We ran r2SCAN ΔSCF on a Ga atom (with a share of the trapped electrons; neighbours O at 1.91, 1.92 and 1.96 Å; nearest metal Ga at 2.48 Å; 1.51 Å from the defect) at an O vacancy (charge 0; the missing O was bonded to 3 Ga; nearest metals Ga at 1.5 Å, Ga at 1.5 Å, Ga at 3.4 Å, Ga at 3.7 Å and Ga at 3.7 Å) in In-Ga-O in the amorphous phase (In:Ga at. ratio 1:5) (remark: not checked against measurements; a learned potential made the glass; includes a lasting rearrangement of the glass) and found that its Ga 2p XPS binding energy shift vs. the mean over Ga atoms in the defect-free film is -0.44 eV.

When the elementary step AlH(CH3)2* → AlH(CH3)* + CH3* over the Al termination of Al3Ta(110) in the presence of preadsorbed chlorine (8.6 atoms/nm²) (cell cross-section 1.4 nm^2) is calculated with rev-vdW-DF2 (remark: this method puts whole depositions too far uphill; the surface itself rearranges; the layer rearranges into a lower form than its reference; an adsorbed state may be short-lived; the layer has a lower arrangement that the search missed; may include a further rebuilding of the surface), the energy change of the surface reaction, each species adsorbed on its own is 0.67 eV.

When aqueous-phase scission of the silicon–oxygen bond in SiH(GeH3)2-OH (a molecular model for SiGe) by H3PO4 (adduct-free direct pathway, 1 M etchant, 3 added explicit waters) is calculated with ωB97M-V/C-PCM//B3LYP-D4 (remark: this method missed its lab check; the change with temperature is unreliable), the lg(k/s⁻¹) per bond from Eyring theory at 80 °C and c(etchant) = 1 mol/L is 2.8 and the lg(k/s⁻¹) per bond from Eyring theory at 160 °C and c(etchant) = 1 mol/L is 2.9.

When the reaction Rh(EtCp)(cod)* → Rh(cod)* + (EtCp)* on Rh(211) precovered with 7.3 CO per nm² (1.78 nm² cell, cod: 1,5-cyclooctadiene) is calculated with optB88-vdW//rev-vdW-DF2 (remark: the same calculation in rev-vdW-DF2 missed its lab check on clean surfaces' barriers; the clean surface was searched harder than the layer), the change in transition-state energy from the clean surface, with both energies relative to the gas is 1.28 eV.

When gaseous YCp2Br (name: bromobis(cyclopentadienyl)yttrium) is calculated with G0W0@ωB97X-D3(BJ)//ωB97X-D3(BJ) (remark: not checked against measurements), the negative of the energy of occupied level 7 relative to vacuum, counted from the highest, degenerate levels grouped is 13.0 eV, the negative of the energy of occupied level 8 relative to vacuum, counted from the highest, degenerate levels grouped is 13.3 eV, the negative of the energy of occupied level 9 relative to vacuum, counted from the highest, degenerate levels grouped is 13.6 eV, the negative of the energy of occupied level 10 relative to vacuum, counted from the highest, degenerate levels grouped is 13.9 eV, the negative of the energy of occupied level 11 relative to vacuum, counted from the highest, degenerate levels grouped is 17.7 eV and the negative of the energy of occupied level 12 relative to vacuum, counted from the highest, degenerate levels grouped is 18.2 eV.

We ran HSE06 on r2SCAN+rVV10 geometries on polar orthorhombic Hf0.25Zr0.75O2 with Si substituting for 6.25% of the cations (zero stress, single Zr23Hf7Si2O64 SQS, homogeneous polarization switching via the tetragonal phase) (remark: not checked against measurements; a more distorted form of the stress-free polar phase is lower; the path passes a structure below both polar states) and found that its energy barrier for polarization reversal is 15.4 meV per formula unit.

When a surface N atom (bonded to 2 H and Si, and to Al of the adsorbate; donating an H bond to N; 0.1 Å below the adsorbate-free surface's top heavy atom) beside intact adsorbed AlMe3 on Si(100)-(2×1), with one NH2 and one H on each dimer, and every NH2 on the same side of the row (coverage 0.85 per nm²) is calculated with PBEsol ΔSCF on r2SCAN+rVV10 geometries (remark: its lab check passed, but had no case like this), the N 1s binding energy (referenced to the vacuum level of the adsorbate-free surface, calibrated to one measured line) is 403.11 eV.

We ran r2SCAN+rVV10 with PBEsol's Born charges and ε∞ on perovskite-type SrHfO3 co-doped on the Sr sublattice with 1 Bi and 1 Li per 8 formula units (most favorable arrangement found, cell and ions relaxed, space group Pm, pseudo-cubic axes with a ≤ b ≤ c, monodomain fixed-strain response at 0 K) (remark: this method missed its lab check; a very soft mode makes the permittivity uncertain along one axis; the cell is polar, so this may be a frozen ferroelectric's response) and found that its orientationally averaged static dielectric constant is 42.9, its a-axis static dielectric constant is 34.9, its static εr along b is 25.7 and its static εr along c is 68.1.

We ran HSE06-D3(BJ)//r2SCAN+rVV10 on the reaction O-H* + O-Sn(NMe2)3* → (O)2Sn(NMe2)2* + HNMe2 (later ligand exchange; following O-H* + Sn(NMe2)4 → O-Sn(NMe2)3* + HNMe2; the grafted Sn is bonded to two O of the surface) on monoclinic HfO2(-111) with hydroxyl coverages of 2.3 OH/nm² (terminal) and 2.3 OH/nm² (bridging) (periodic surface cell, 1.31 nm²) (remark: not checked against measurements; other bonds change too) and found that its reaction energy to the separated products is 1.89 eV and its desorption energy E_des (gaseous product) is 1.09 eV.

When the Ru(0001)/w-AlN(0001)/Ru(0001) junction in short circuit (8 cation planes thick, hcp Ru strained to fit the film, abrupt single-domain model, with 2/3 N added for each outermost cation at its top interface, at the top electrode) is calculated with RPBE on r2SCAN+rVV10 geometries (remark: the same calculation in r2SCAN+rVV10 missed its lab check; includes any change in the interface's bonding), the n-type SBH difference between polarization states (away from minus toward the electrode) is -1.15 eV.

We ran PBE0-D3(BJ)/SMD//B3LYP-D4 on the aqueous cleavage of the Si-H bond of Si(CH3)3-H (a cluster model of hydrogen-rich SiC or SiCO) by F⁻ (3 extra explicit H2O, [etchant] = 1 M, associative pathway) (remark: this method missed its lab check) and found that its ΔGPC relative to isolated reactants (T = 25 °C) is 12.5 kJ/mol.

We ran harmonic transition-state theory on RPBE//rev-vdW-DF2 on the reaction Ir(EtCp)(cod)* → Ir(EtCp)* + cod* on Ir(111) precovered with 5.6 NH per nm² (1.61 nm² cell, cod: 1,5-cyclooctadiene) (remark: the layer has a lower arrangement that the search missed; the search may have missed a lower arrangement of the layer; the path may rise further; only an estimate, as no saddle converged; may be too fast, as any rise to the separated fragments isn't counted; DFT didn't follow the whole path; the reactant is unbound in this method, so this means little) and found that its log₁₀ of the forward rate constant kf (s⁻¹) at 200 °C is -11.3, its log₁₀ of the forward rate constant kf (s⁻¹) at 300 °C is -7.0 and its log₁₀ of the forward rate constant kf (s⁻¹) at 400 °C is -3.9.

When the etch step (*N)2SiF2 + HF(g) + HF(g) → (*N)SiF3 + *NH + HF(g) (HF breaking the Si-N back bond, with a second HF as the proton's relay; once the site has reacted with 1 HF; the site also has a dative bond to *NH2) on β-Si3N4(0001) with 6.0 NH2 and 6.0 NH per nm² (1.50 nm² cell) is calculated with r2SCAN+rVV10 (remark: not checked against measurements), the ΔEr from isolated reactants to desorbed products is -0.74 eV and the ΔE_rxn (separated reactants → adsorbed products, before desorption) is -1.29 eV.

We ran r2SCAN ΔSCF on a Ti atom (bonded to 6 N at 1.96 to 2.34 Å; bonded to the added N; 0.3 Å into the electrode from the electrode's outer plane) at N on O's site (1.5 Å into the monoclinic HfO2(010) from the electrode's outer plane) in a stack of monoclinic HfO2(010) sandwiched between TiN(001) electrodes with an excess of 7.5 O atoms/nm² (remark: atoms' shifts narrowly missed their lab check; one small model of the interface; includes a wider rearrangement of the stack) and found that its Ti 2p core-level shift relative to the same atom in the defect-free structure is -0.63 eV.

We ran HSE06-D3//r2SCAN+rVV10 on MgCp2 adsorbed on Ge(100)-(2×1), with one OH and one H on each dimer, and every OH on the same side of the row (molecularly adsorbed at 0.78 per nm²) (remark: not checked against measurements; partly dissociated, with a bond stretched by over 18%) and found that its adsorption energy, negative when adsorption is favourable is -1.12 eV.

When the La(Ge) defect in Ge4SeS3 in P-1 (ordered compound, not a random alloy, Wyckoff site 2i, 3 × S at d_avg = 2.44 Å) is calculated with DD-RSH-CAM (remark: a further charge may be stable; this method missed its lab check), the upper limit of the stable charge-state range is 1 e and the lowest value of q among the stable charge states is 0.00 e.

We ran r2SCAN+rVV10 on the band of the bend of CH bonded to two C and Mo (mixed with the bend of CH bonded to two C and two Mo; the 2nd highest in wavenumber of 6 such; one mode per cell) at the reacting site after the step aniline → NHPh* + H* (aniline dissociates at a bond to H) on bare Mo(110) (1.1 nm² cell) (remark: not checked against measurements; the product may have lower forms) and found that its IR intensity per cell with the field normal to the surface is 0.1 km/mol.

When AlSb (space group F-43m) doped with 5.4×10²⁰ cm⁻³ Te occupying 3.12% of the Sb sublattice (ordered neutral dopants, r2SCAN+rVV10 lattice parameters of the pristine host, spin-orbit coupling neglected) is calculated with TASK on r2SCAN geometries (remark: not checked against measurements), the v_doped/v_undoped (band velocity at the Fermi surface, supercell folding corrected) is 0.99, the spectral weight retained by the unfolded band at EF is 91 %, the Te contribution to the band at the Fermi level is 4.1 % and the fraction of the band on the replaced host atom prior to doping, at the Fermi surface is 1.8 %.

We ran DFT-r2SCAN on wurtzite GaN co-doped with Zn (6.25% of cation sites) and W (2.08% of cation sites) (cell relaxed to zero stress, single Ga44Zn3WN48 SQS, all units switched together via the layered hexagonal phase) (remark: the same calculation in r2SCAN+rVV10 missed its lab check; real films switch at far lower fields) and found that its Ec,int from the path's maximum slope, forward direction is 34.7 MV/cm and its intrinsic coercive field from the maximum slope of the switching path, backward is 35.2 MV/cm.

We ran PBEsol (partly with r2SCAN force constants) + T-matrix and Boltzmann transport on the Ni(B) defect in zinc-blende BAs (BTE-RTA, T = 300 K, q = +1, n_def = 1e20 cm⁻³, carrier-phonon scattering not included) (remark: the same calculation in r2SCAN missed its lab check on dopants that give free carriers; rough, as its electronic state depends on the k-points; the force constants are rough; sensitive to a small gap between the defect's levels) and found that its phonon frequency at 50% thermal conductivity accumulation is 4.1 THz and its phonon MFP Λ at κ_cum/κL = 50% is 110 nm.

We ran DFT-r2SCAN on Mg(Al)-Hf(Al) in corundum (Al2O3) (defect charge of 0) and found that its Bader charge on a single O atom at 1.4 Å from the defect centre is -1.55 e, its Bader charge on a single O atom at 1.5 Å from the defect centre is -1.51 e, its Bader charge on a single O atom at 2.3 Å from the defect centre is -1.66 e, its Bader charge on a single O atom at 2.4 Å from the defect centre is -1.59 e, its Bader charge on a single O atom at 2.5 Å from the defect centre is -1.65 e and its Bader charge on a single O atom at 2.6 Å from the defect centre is -1.54 e.

We ran optB88-vdW//rev-vdW-DF2 on Al(C2H5)3* → Al(C2H5)2* + C2H5* over Al3Sc(111) terminated by Al and Sc, acac precoverage 2.5 nm⁻² (2.03 nm² cell, acac: acetylacetonate) (remark: the same calculation in rev-vdW-DF2 missed its lab check on clean surfaces' barriers; the layer rearranges into a higher form than its reference, and a lower one may exist; any barrier to entering the layer is left out) and found that its transition-state energy relative to the gas-phase reactant is -0.80 eV.

When the aqueous cleavage of the Si-As bond of SiH2(OH)-AsH2 (a cluster model of arsenic-doped silicon) by HF with H3O⁺ (3 further explicit waters, etchant at 1 mol/L, its parts already together, associative path) is calculated with r2SCAN-D4/SMD//B3LYP-D4 (remark: this method missed its lab check; the change with temperature is unreliable), the log10 of the per-bond transition state theory rate in s⁻¹ at 80 °C with 1 M preformed etchant complex is 3.6.

We ran LAK on r2SCAN geometries on an O atom (bonded to 3 In and 1 Ga at 1.88 to 2.42 Å) in In-Ga-O in the amorphous phase (In:Ga at. ratio 2:1) (non-defective cell, melt-quench realization 6) (remark: such values missed their lab check; a learned potential made the glass) and found that its ¹⁷O C_Q is 2.23 MHz.